DFT results

| Compound | Symmetry | Case | Functional | Remark | Result | measured |
|---|---|---|---|---|---|---|
| Ba3Sc2V2As2O5 | I4/mmm | double counting: following, bands: pbesol, kelvin: 600 | PBEsol+DMFT at 600 K, paramagnetic | - | energy gap from paramagnetic DMFT 0.0 eV; local magnetic moment at long times in dynamical mean-field theory 1.74 μB; DMFT instantaneous local magnetic moment 2.46 μB | - |
| Nb6CrO4 | I4mm, no. 107 | double counting: following, bands: pbesol, kelvin: 600 | PBEsol+DMFT at 600 K, paramagnetic | - | energy gap from paramagnetic DMFT 0.0 eV; DMFT mass enhancement 1/Z 1.22; DMFT Sommerfeld coefficient C_el/T per formula unit 14.5 mJ/(mol K²); local magnetic moment at long times in dynamical mean-field theory 0.52 μB; DMFT instantaneous local magnetic moment 2.11 μB | - |
| Co10FeB3 | Fm-3m, no. 225 | - | r2SCAN+DMFT at 600 K with a fixed double counting, paramagnetic | - | energy gap from paramagnetic DMFT 0.0 eV; largest equal-time local moment along one axis in DMFT 2.69 μB; largest long-time local moment (z component, paramagnetic DMFT) 2.36 μB | - |
| Pd9V2Nb | I4/mmm, no. 139 | u: 4.2, double counting: fixed, bands: r2scan, kelvin: 600 | r2SCAN+DMFT at 600 K with U = 4.2 eV and a fixed double counting, paramagnetic | - | energy gap from paramagnetic DMFT 0.0 eV; largest long-time local moment (z component, paramagnetic DMFT) 1.03 μB; largest equal-time local moment along one axis in DMFT 2.17 μB | - |
| CoFe4B3 | I4/mcm, no. 140 | u: 7.1, double counting: fixed, bands: r2scan, kelvin: 600 | r2SCAN+DMFT at 600 K with U = 7.1 eV and a fixed double counting, paramagnetic | - | energy gap from paramagnetic DMFT 0.0 eV; largest long-time local moment (z component, paramagnetic DMFT) 0.80 μB; largest equal-time local moment along one axis in DMFT 1.91 μB | - |
| Ga8RhCo4 | P4/mmm, no. 123 | double counting: fixed, kelvin: 600 | r2SCAN+DMFT at 600 K with a fixed double counting, paramagnetic | - | energy gap from paramagnetic DMFT 0.0 eV; DMFT mass enhancement 1/Z 1.45; largest long-time local moment (z component, paramagnetic DMFT) 0.30 μB | - |
| VNbSe4 | P63/mmc, no. 194 | double counting: fixed, bands: pbesol, kelvin: 600 | PBEsol+DMFT at 600 K with a fixed double counting, paramagnetic | - | energy gap from paramagnetic DMFT 0.0 eV; DMFT mass enhancement 1/Z 1.51; DMFT Sommerfeld coefficient C_el/T per formula unit 24.6 mJ/(mol K²); largest long-time local moment (z component, paramagnetic DMFT) 0.74 μB; largest equal-time local moment along one axis in DMFT 1.97 μB | - |
| Pt2Fe | I4/mmm, no. 139 | - | PBEsol+DMFT at 600 K with a fixed double counting, paramagnetic | - | energy gap from paramagnetic DMFT 0.0 eV; largest equal-time local moment along one axis in DMFT 2.88 μB; largest long-time local moment (z component, paramagnetic DMFT) 2.67 μB | - |
| Fe2MnV3 | P-3m1, no. 164 | j: 0.64, double counting: fixed, bands: pbesol, kelvin: 600 | PBEsol+DMFT at 600 K with J = 0.64 eV and a fixed double counting, paramagnetic | - | energy gap from paramagnetic DMFT 0.0 eV; DMFT mass enhancement 1/Z 1.75; DMFT Sommerfeld coefficient C_el/T per formula unit 66.7 mJ/(mol K²); largest long-time local moment (z component, paramagnetic DMFT) 0.75 μB; largest equal-time local moment along one axis in DMFT 1.93 μB | - |
| SnFe6Sb | P-6m2, no. 187 | double counting: fixed, bands: r2scan, kelvin: 300 | r2SCAN+DMFT at 300 K with a fixed double counting, paramagnetic | - | energy gap from paramagnetic DMFT 0.0 eV; largest long-time local moment (z component, paramagnetic DMFT) 1.79 μB; largest equal-time local moment along one axis in DMFT 2.36 μB | - |
| Pd14Co2S7 | Fmm2, no. 42 | double counting: fixed, bands: pbesol, kelvin: 600 | PBEsol+DMFT at 600 K with a fixed double counting, paramagnetic | - | energy gap from paramagnetic DMFT 0.0 eV; largest long-time local moment (z component, paramagnetic DMFT) 1.80 μB; largest equal-time local moment along one axis in DMFT 1.97 μB | - |
| Co4Ge5 | Pnma, no. 62 | - | r2SCAN+DMFT at 600 K with a fixed double counting, paramagnetic | - | energy gap from paramagnetic DMFT 0.0 eV; DMFT mass enhancement 1/Z 1.40; DMFT Sommerfeld coefficient C_el/T per formula unit 17.4 mJ/(mol K²); largest equal-time local moment along one axis in DMFT 1.38 μB; largest long-time local moment (z component, paramagnetic DMFT) 0.23 μB | - |
| Pd4Ni | P-3m1, no. 164 | double counting: fixed, bands: r2scan, kelvin: 600 | r2SCAN+DMFT at 600 K with a fixed double counting, paramagnetic | - | energy gap from paramagnetic DMFT 0.0 eV; largest long-time local moment (z component, paramagnetic DMFT) 0.66 μB; largest equal-time local moment along one axis in DMFT 1.07 μB | - |
| Al8Ni7Mg15O15 | P4/mmm, no. 123 | double counting: following, bands: pbesol, kelvin: 600 | PBEsol+DMFT at 600 K, paramagnetic | - | energy gap from paramagnetic DMFT 0.0 eV; DMFT mass enhancement 1/Z 1.04; DMFT Sommerfeld coefficient C_el/T per formula unit 8.7 mJ/(mol K²); largest long-time local moment (z component, paramagnetic DMFT) 0.03 μB; largest equal-time local moment along one axis in DMFT 0.81 μB | - |
| tau-Al3Co20B6 | - | - | r2SCAN+DMFT at 600 K with a fixed double counting, paramagnetic | - | energy gap from paramagnetic DMFT 0.0 eV; largest equal-time local moment along one axis in DMFT 1.47 μB; largest long-time local moment (z component, paramagnetic DMFT) 0.46 μB | - |
| Ni6Co2YLaB2 | P6/mmm, no. 191 | double counting: fixed, kelvin: 600 | PBEsol+DMFT at 600 K with a fixed double counting, paramagnetic | - | energy gap from paramagnetic DMFT 0.0 eV; DMFT mass enhancement 1/Z 2.20; DMFT Sommerfeld coefficient C_el/T per formula unit 59.6 mJ/(mol K²); largest long-time local moment (z component, paramagnetic DMFT) 0.80 μB; largest equal-time local moment along one axis in DMFT 1.59 μB | - |
| Ti5NiSb3 | P63/mcm | double counting: fixed, bands: pbesol, kelvin: 600 | PBEsol+DMFT at 600 K with a fixed double counting, paramagnetic | - | energy gap from paramagnetic DMFT 0.0 eV; DMFT mass enhancement 1/Z 1.27; DMFT Sommerfeld coefficient C_el/T per formula unit 23.2 mJ/(mol K²); largest long-time local moment (z component, paramagnetic DMFT) 0.19 μB; largest equal-time local moment along one axis in DMFT 1.68 μB | - |
| CrTiGe | Pnma, no. 62 | double counting: fixed, bands: pbesol, kelvin: 600 | PBEsol+DMFT at 600 K with a fixed double counting, paramagnetic | - | energy gap from paramagnetic DMFT 0.0 eV; DMFT mass enhancement 1/Z 1.60; DMFT Sommerfeld coefficient C_el/T per formula unit 9.7 mJ/(mol K²); largest long-time local moment (z component, paramagnetic DMFT) 0.90 μB; largest equal-time local moment along one axis in DMFT 2.26 μB | - |
| Mo3Dy2Si4 | P21/c, no. 14 | - | PBEsol+DMFT at 600 K with a fixed double counting, paramagnetic | 4f levels left out; 4f moments left out | energy gap from paramagnetic DMFT 0.0 eV; DMFT mass enhancement 1/Z 1.10; DMFT Sommerfeld coefficient C_el/T per formula unit 7.6 mJ/(mol K²); DMFT instantaneous local magnetic moment 1.77 μB; local magnetic moment at long times in dynamical mean-field theory 0.10 μB | - |
| AlMn9Nb3Sc2 | Imma, no. 74 | u: 8.0, j: 1.01, double counting: fixed, bands: r2scan, kelvin: 800 | r2SCAN+DMFT at 800 K with U = 8 eV, J = 1.01 eV and a fixed double counting, paramagnetic | - | energy gap from paramagnetic DMFT 0.0 eV; largest long-time local moment (z component, paramagnetic DMFT) 1.41 μB; largest equal-time local moment along one axis in DMFT 2.52 μB | - |
| Pd4MnH | Cmmm, no. 65 | u: 5.1, double counting: fixed, bands: r2scan, kelvin: 600 | r2SCAN+DMFT at 600 K with U = 5.1 eV and a fixed double counting, paramagnetic | - | energy gap from paramagnetic DMFT 0.0 eV; largest long-time local moment (z component, paramagnetic DMFT) 4.23 μB; largest equal-time local moment along one axis in DMFT 4.31 μB | - |
| Mn6Ta3Ti3Ge5Si | Pm, no. 6 | - | r2SCAN+DMFT at 600 K with a fixed double counting, paramagnetic | - | energy gap from paramagnetic DMFT 0.0 eV; largest equal-time local moment along one axis in DMFT 2.19 μB; largest long-time local moment (z component, paramagnetic DMFT) 0.96 μB | - |
| Mn2NiSn | F-43m | double counting: fixed, kelvin: 600 | r2SCAN+DMFT at 600 K with a fixed double counting, paramagnetic | - | energy gap from paramagnetic DMFT 0.0 eV; largest long-time local moment (z component, paramagnetic DMFT) 3.47 μB; largest equal-time local moment along one axis in DMFT 3.63 μB | - |
| Ti3Si | Pm-3n, no. 223 | double counting: fixed, bands: pbesol, kelvin: 600 | PBEsol+DMFT at 600 K with a fixed double counting, paramagnetic | - | energy gap from paramagnetic DMFT 0.0 eV; DMFT mass enhancement 1/Z 1.25; DMFT Sommerfeld coefficient C_el/T per formula unit 17.4 mJ/(mol K²); largest long-time local moment (z component, paramagnetic DMFT) 0.25 μB; largest equal-time local moment along one axis in DMFT 1.67 μB | - |
| ZnCo2Ti5C5 | P4/mmm, no. 123 | double counting: fixed, bands: pbesol, kelvin: 600 | PBEsol+DMFT at 600 K with a fixed double counting, paramagnetic | - | energy gap from paramagnetic DMFT 0.0 eV; DMFT mass enhancement 1/Z 1.65; DMFT Sommerfeld coefficient C_el/T per formula unit 21.5 mJ/(mol K²); largest long-time local moment (z component, paramagnetic DMFT) 0.51 μB; largest equal-time local moment along one axis in DMFT 1.52 μB | - |
| RhBi2 | P-1 | - | PBEsol+DMFT at 600 K with a fixed double counting, paramagnetic | - | energy gap from paramagnetic DMFT 0.0 eV; DMFT mass enhancement 1/Z 1.00; DMFT Sommerfeld coefficient C_el/T per formula unit 1.4 mJ/(mol K²); largest equal-time local moment along one axis in DMFT 1.15 μB; largest long-time local moment (z component, paramagnetic DMFT) 0.00 μB | RhBi2 (phase not stated): band gap 0 eV (a metal, no gap) |
| SnRhCoHf | F-43m, no. 216 | double counting: fixed, bands: r2scan, kelvin: 600 | r2SCAN+DMFT at 600 K with a fixed double counting, paramagnetic | - | energy gap from paramagnetic DMFT 0.0 eV; largest long-time local moment (z component, paramagnetic DMFT) 0.88 μB; largest equal-time local moment along one axis in DMFT 1.51 μB | - |
| Cr3GeC | Cmcm, no. 63 | double counting: fixed, bands: r2scan, kelvin: 600 | r2SCAN+DMFT at 600 K with a fixed double counting, paramagnetic | - | energy gap from paramagnetic DMFT 0.0 eV; local magnetic moment at long times in dynamical mean-field theory 0.97 μB; DMFT instantaneous local magnetic moment 2.21 μB | - |
| HgAu3V10Nb2 | Pmmm, no. 47 | u: 4.5, double counting: fixed, bands: r2scan, kelvin: 600 | r2SCAN+DMFT at 600 K with U = 4.5 eV and a fixed double counting, paramagnetic | - | energy gap from paramagnetic DMFT 0.0 eV; DMFT mass enhancement 1/Z 1.42; DMFT Sommerfeld coefficient C_el/T per formula unit 100.5 mJ/(mol K²); largest long-time local moment (z component, paramagnetic DMFT) 0.51 μB; largest equal-time local moment along one axis in DMFT 1.95 μB | - |
| Pd2VTiSi2 | P21/m, no. 11 | double counting: fixed, bands: pbesol, kelvin: 600 | PBEsol+DMFT at 600 K with a fixed double counting, paramagnetic | - | energy gap from paramagnetic DMFT 0.0 eV; DMFT mass enhancement 1/Z 1.67; DMFT Sommerfeld coefficient C_el/T per formula unit 20.3 mJ/(mol K²); largest long-time local moment (z component, paramagnetic DMFT) 0.99 μB; largest equal-time local moment along one axis in DMFT 2.17 μB | - |
| Mn6Nb6GeSi5 | P-62m, no. 189 | double counting: fixed, bands: r2scan, kelvin: 600 | r2SCAN+DMFT at 600 K with a fixed double counting, paramagnetic | - | energy gap from paramagnetic DMFT 0.0 eV; largest long-time local moment (z component, paramagnetic DMFT) 1.16 μB; largest equal-time local moment along one axis in DMFT 2.25 μB | - |
| FeYSiH | P4/nmm, no. 129 | double counting: fixed, bands: pbesol, kelvin: 600 | PBEsol+DMFT at 600 K with a fixed double counting, paramagnetic | - | energy gap from paramagnetic DMFT 0.0 eV; DMFT mass enhancement 1/Z 2.00; DMFT Sommerfeld coefficient C_el/T per formula unit 17.2 mJ/(mol K²); largest long-time local moment (z component, paramagnetic DMFT) 0.90 μB; largest equal-time local moment along one axis in DMFT 1.94 μB | - |